DFT results

When cubic In3PaF8 (space group Pm-3m, no. 221) is calculated with r²SCAN, the zz component of the In electric-field-gradient tensor in its principal axis system is 2.10 ×10²¹ V/m², the ηQ(In) is 0.00, the In quadrupolar coupling constant CQ (absolute value) is 39.2 MHz, the highest NQR transition frequency for In is 6.54 MHz, the zz component of the Pa electric-field-gradient tensor in its principal axis system is 0.00 ×10²¹ V/m² and the zz component of the F electric-field-gradient tensor in its principal axis system is 4.31 ×10²¹ V/m².
When cubic MgHfRhIr (space group F-43m, no. 216) is calculated with r²SCAN, the absorption cross section per particle volume (C_abs/V) for a small sphere immersed in water, 400 to 700 nm is 21 μm²/μm³ and the absorption cross section per particle volume (C_abs/V) for a small sphere immersed in water, 700 to 1350 nm is 4.4 μm²/μm³.
We ran r2SCAN+rVV10 on monoclinic C5H8N4O4 (space group Cc, no. 9) and found that its formation energy per atom is -0.59 eV atom⁻¹.
We ran r²SCAN on Mg5Ge3 (space group I4/mcm) and found that its maximum ρλ over the transport axes is 40.0 ×10⁻¹⁶ Ω m².
We ran r2SCAN+rVV10 on tetragonal KSmSe4 (space group P4/nbm, no. 125) and found that its V/N is 27.1 Å³ per atom.
We ran r²SCAN on orthorhombic NiPd8Al2 (space group Immm, no. 71) and found that its plasma frequency ωp is 3.13 eV, its rms band velocity at the Fermi level is 3.27 ×10⁵ m/s, its resistivity–mean free path product (ρλ) is 18.9 ×10⁻¹⁶ Ω m², its lowest free-carrier plasma energy is 2.91 eV, its maximum plasma frequency is 3.28 eV and its resistivity scaling figure of merit ρλ for the best axis is 18.3 ×10⁻¹⁶ Ω m².
We ran r2SCAN+rVV10 shifted to the HSE06 gap on NaSr2BiS4 (space group Imma) and found that its n (E ∥ a, λ = 589 nm) is 2.70, its n (E ∥ b, λ = 589 nm) is 2.62 and its refractive index along the c axis at 589 nm is 2.77.
We ran r²SCAN on tetragonal Ca3MgIn4 (space group P4/mmm, no. 123) and found that its shortest Mg–In bond length is 3.10 angstrom and its shortest Ca–In bond length is 3.27 angstrom.
We ran r²SCAN on tetragonal ZrNi15Si4 (space group P4/mmm, no. 123) and found that its ε2^inter(3 eV) is 12 and its ε2^inter(5 eV) is 8.5.
When monoclinic Li4Cu3Cr3Sb2O16 (space group Cm, no. 8) is calculated with r2SCAN+U, the formation energy per atom is -1.76 eV atom⁻¹.
When trigonal Hg3ZrS2Cl6 (space group P-3m1, no. 164) is calculated with r2SCAN+rVV10 shifted to the HSE06 gap, the optical absorption edge at 1 μm⁻¹ (direct transitions only) is 4.16 eV, the calculated absorption threshold measured from the band-gap energy is 0.23 eV, the optical absorption edge at 10 μm⁻¹ (direct transitions only) is 4.50 eV, the absorption coefficient at 589 nm from direct transitions is 0.00 per μm and the theoretical maximum power conversion efficiency of a 0.5 μm thick solar cell from direct absorption is 0.0 %.
We ran r²SCAN on Sr2NiCuSn4 (space group Amm2) and found that its elastic modulus c44 is 27.9 GPa, its elastic modulus c55 is 42.3 GPa and its elastic modulus c66 is 34.2 GPa.